## TaMoNiAl9 [R3], at 5 GPa
DFT-r2SCAN results
density of states within about 0.4 eV of the Fermi level: 0.423 states/eV per atom

## MoSi3C4 [Fmm2], Amm2 order
DFT-PBEsol results
remark: doubtful: it relaxed to a cell whose proportions differ from the given one's by over 8%
density of states within about 0.4 eV of the Fermi level: 0.513 states/eV per atom
energy relative to the Pmm2 order: 79.33 meV/atom

## orthorhombic titanium phosphide (Ti2P) [#62]
r2SCAN+rVV10 results
density of states within about 0.4 eV of the Fermi level: 0.744 states/eV per atom

## orthorhombic hafnium zirconium tantalum oxide (Hf2ZrTaO8) [#25]
DFT-PBEsol results
density of states within about 0.4 eV of the Fermi level: 0.383 states/eV per atom

## FeAu4PdSb [P4/mmm]
DFT-r2SCAN results
remark: not the ground state
density of states within about 0.4 eV of the Fermi level: 0.597 states/eV per atom
largest spin moment on one atom: 3.390 μB

## Ti8Fe6IrPt [I4/mmm], -3% biaxial strain in the (110) plane, other dimensions held
HSE12s results
density of states within about 0.4 eV of the Fermi level: 0.364 states/eV per atom

## Re3Pt12Cu [P4/mmm]
MN15-L results
density of states within about 0.4 eV of the Fermi level: 1.099 states/eV per atom

## monoclinic hafnium molybdenum zirconium nitride (HfMoZr4N6) [#6], uniaxial strain ε = +2.4% along [001]
DFT-HSE06 results
density of states within about 0.4 eV of the Fermi level: 0.250 states/eV per atom

## Ir2Pd2CoNi3Si4 [Amm2]
BEEF-vdW results
density of states within about 0.4 eV of the Fermi level: 0.554 states/eV per atom

## TaNbCo4 [P-3m1], P-3m1 order with 38% unlike pairs
DFT-r2SCAN results
density of states within about 0.4 eV of the Fermi level: 1.204 states/eV per atom
spin polarisation near the Fermi level: -16.23 %
largest spin moment on one atom: 1.771 μB
energy relative to the P63mc order: 0.265 meV/atom

## hexagonal intermetallic ZrMn6GaPb5 [#187]
vdW-DF-cx results
remark: not the ground state
density of states within about 0.4 eV of the Fermi level: 0.655 states/eV per atom
spin polarisation near the Fermi level: -6.97 %
largest spin moment on one atom: 2.359 μB

## monoclinic Co2 Ge1 Si1 Ti2 [#6], Pm ordering, 58% unlike pairs
HSE12s results
density of states within about 0.4 eV of the Fermi level: 0.472 states/eV per atom